Q: What does r2SCAN, quasi-harmonic to first order give for Cu2InBSe4 in I-42m?
A: The αV/3 at room temperature (r2SCAN) is 9.7 10⁻⁶/K, the mean linear CTE (300–1000 K, r2SCAN) is 10.6 10⁻⁶/K, the Grüneisen γ (300 K, r²SCAN) is 1.18, the (∂P/∂T)_V at room temperature (r2SCAN) is 2.18 MPa/K, the αa (300 K, r2SCAN) is 8.5 10⁻⁶/K and the axial thermal expansivity along b at room temperature from r²SCAN is 8.5 10⁻⁶/K.

Q: What does r2SCAN, quasi-harmonic to first order give for MnCoGa in I4mm?
A: The αV/3 at room temperature (r2SCAN) is 12.07 10⁻⁶/K, the mean linear CTE (300–1000 K, r2SCAN) is 12.9 10⁻⁶/K, the Grüneisen γ (300 K, r²SCAN) is 1.78 and the (∂P/∂T)_V at room temperature (r2SCAN) is 5.34 MPa/K.